First-principles data

* KB<sub>4</sub>F<sub>13</sub> (#1): DFT-r2SCAN formation energy -3.08 eV per atom
* LuYCr2O8 (I-4m2): r2SCAN+U formation energy -2.77 eV per atom
* NaMgZr2F11 (C2/m): DFT-r2SCAN formation energy -3.89 eV per atom
* CsTi<sub>2</sub>ICl<sub>4</sub> (#12): r2SCAN+rVV10 formation energy -1.78 eV per atom